## HgGeSb2 in R-3m, #166
HSE06 results
volume: 25.2 Å³ per atom